Within RPBE at r²SCAN's lattice, a Cu_{Zn}-Si_{Zn} pair in wurtzite zinc(II) oxide [No. 186] (defect charge +2, C1 point symmetry) is found to have a ⟨d(Si–O)⟩ over 4 O neighbors of the defect Si of 1.667 Å.